TaSi (space group I41md) by SCAN -> volume 16.7 Å³/atom